[r2SCAN+rVV10] α-cristobalite SiO2(101) with 4.9 single silanols per nm², band of the Si-O stretch of OH bonded to Si (mixed with the motion of the slab's own bonds; the lower in wavenumber of 2 such; 2 modes per cell) at the reacting site after the step O-H* + SiMe3(NC4H8) → O-SiMe2(NC4H8)* + CH4, 1.6 nm² cell (remark: such values missed their lab check in r2SCAN+rVV10; the product may have lower forms): harmonic wavenumber (intensity-weighted mean) = 911 cm-1, harmonic wavenumber with D in place of H = 871 cm-1